First-principles data

compound; space group; system; theory; result
AgCuAsP3; No. 14; -; AMSET without the carriers' screening of phonons (r2SCAN's bands fitted to HSE06's, with spin-orbit coupling); "μh (AMSET, 600 K) 77 cm2/V·s; Seebeck coefficient calculated with AMSET at 600 K and a hole concentration of 10¹⁹ cm⁻³ 460 μV K⁻¹; AMSET-calculated p-type mobility at 600 K along the axis with the second-highest mobility 65 cm2/V·s; polar optical phonon scattering rate of holes in the pure crystal at 600 K 19.0 per ps; POP share of the total hole scattering rate at 600 K (pure crystal) 60 %; p-type power factor anisotropy at 600 K (AMSET, best-axis peak over worst-axis value at the same doping) 2.7"
ordered Hg0.75Zn0.25S; No. 152; -; AMSET without the carriers' screening of phonons (r2SCAN's bands fitted to HSE06's, with spin-orbit coupling); "μh (AMSET, 600 K) 3 cm2/V·s; AMSET power factor S²σ at optimal hole doping at 600 K 4.2 μW/(cm K²); Seebeck coefficient calculated with AMSET at 600 K and a hole concentration of 10¹⁹ cm⁻³ 457 μV K⁻¹; dimensionless figure of merit at 600 K, optimized over hole concentration, for an assumed phonon thermal conductivity 0.23; AMSET-calculated p-type mobility at 600 K along the axis with the second-highest mobility 2 cm2/V·s; polar optical phonon scattering rate of holes in the pure crystal at 600 K 470.1 per ps"
Na2MgSi; P4/nmm; -; AMSET without the carriers' screening of phonons (r2SCAN's bands fitted to HSE06's, with spin-orbit coupling); "μh (AMSET, 600 K) 31 cm2/V·s; AMSET power factor S²σ at optimal hole doping at 600 K 29.6 μW/(cm K²); Seebeck coefficient calculated with AMSET at 600 K and a hole concentration of 10¹⁹ cm⁻³ 415 μV K⁻¹; dimensionless figure of merit at 600 K, optimized over hole concentration, for an assumed phonon thermal conductivity 0.83; AMSET-calculated p-type mobility at 600 K along the axis with the second-highest mobility 38 cm2/V·s; polar optical phonon scattering rate of holes in the pure crystal at 600 K 106.8 per ps"
ordered GeSe0.5S0.5; No. 26; temperature: 600, bands: hse06, carriers: holes, doping: 19; AMSET without the carriers' screening of phonons (r2SCAN's bands fitted to HSE06's, with spin-orbit coupling); "μh (AMSET, 600 K) 13 cm2/V·s; AMSET-calculated p-type mobility at 600 K along the axis with the second-highest mobility 12 cm2/V·s; POP share of the total hole scattering rate at 600 K (pure crystal) 85 %; polar optical phonon scattering rate of holes in the pure crystal at 600 K 129.2 per ps; AMSET carrier mobility at a p-type doping level of 10¹⁹ cm⁻³ and T = 600 K 12 cm2/V·s; σ (p = 10¹⁹ cm⁻³, 600 K, AMSET) 19 S/cm"
yttrium indium nitride (YInN2); No. 166; temperature: 600, bands: hse06, carriers: holes, doping: 19; AMSET without the carriers' screening of phonons (r2SCAN's bands fitted to HSE06's, with spin-orbit coupling); "μh (AMSET, 600 K) 14 cm2/V·s; AMSET-calculated p-type mobility at 600 K along the axis with the second-highest mobility 13 cm2/V·s; POP share of the total hole scattering rate at 600 K (pure crystal) 92 %; polar optical phonon scattering rate of holes in the pure crystal at 600 K 160.7 per ps; AMSET carrier mobility at a p-type doping level of 10¹⁹ cm⁻³ and T = 600 K 13 cm2/V·s; σ (p = 10¹⁹ cm⁻³, 600 K, AMSET) 21 S/cm"
barium gold phosphide (Ba2AuP); No. 141; -; AMSET without the carriers' screening of phonons (r2SCAN's bands fitted to HSE06's, with spin-orbit coupling); "μh (AMSET, 600 K) 8 cm2/V·s; AMSET power factor S²σ at optimal hole doping at 600 K 10.4 μW/(cm K²); Seebeck coefficient calculated with AMSET at 600 K and a hole concentration of 10¹⁹ cm⁻³ 462 μV K⁻¹; dimensionless figure of merit at 600 K, optimized over hole concentration, for an assumed phonon thermal conductivity 0.49; AMSET-calculated p-type mobility at 600 K along the axis with the second-highest mobility 11 cm2/V·s; polar optical phonon scattering rate of holes in the pure crystal at 600 K 223.8 per ps"
CuTeSeI; P21/c; temperature: 600, bands: hse06, carriers: holes, doping: 19; AMSET without the carriers' screening of phonons (r2SCAN's bands fitted to HSE06's, with spin-orbit coupling); "μh (AMSET, 600 K) 3 cm2/V·s; AMSET-calculated p-type mobility at 600 K along the axis with the second-highest mobility 2 cm2/V·s; POP share of the total hole scattering rate at 600 K (pure crystal) 88 %; polar optical phonon scattering rate of holes in the pure crystal at 600 K 203.8 per ps; AMSET carrier mobility at a p-type doping level of 10¹⁹ cm⁻³ and T = 600 K 2 cm2/V·s; σ (p = 10¹⁹ cm⁻³, 600 K, AMSET) 3 S/cm"
In3AsSe6; No. 2; -; AMSET without the carriers' screening of phonons (r2SCAN's bands fitted to HSE06's, with spin-orbit coupling); "μh (AMSET, 600 K) 8 cm2/V·s; AMSET power factor S²σ at optimal hole doping at 600 K 6.0 μW/(cm K²); Seebeck coefficient calculated with AMSET at 600 K and a hole concentration of 10¹⁹ cm⁻³ 419 μV K⁻¹; dimensionless figure of merit at 600 K, optimized over hole concentration, for an assumed phonon thermal conductivity 0.32; AMSET-calculated p-type mobility at 600 K along the axis with the second-highest mobility 8 cm2/V·s; polar optical phonon scattering rate of holes in the pure crystal at 600 K 250.9 per ps"